First-principles data

BaGa2Se4 (Cccm)
functional: r2SCAN+rVV10 and r2SCAN
strongest Raman line: 199 cm-1
strongest Raman line percent of area: 29
strongest Raman line efficiency: 1400 ×10⁻⁹ per cm per sr
total Raman efficiency: 4900 ×10⁻⁹ per cm per sr
mean electronic permittivity: 5.50

TiP2S6 (Fdd2)
functional: r2SCAN with spin–orbit coupling
undoped conductivity over relaxation time (a, 900 K): 0.00040 ×10¹⁸ per Ω m s
undoped conductivity over relaxation time (b, 900 K): 0.00040 ×10¹⁸ per Ω m s
undoped conductivity over relaxation time (c, 900 K): 0.00068 ×10¹⁸ per Ω m s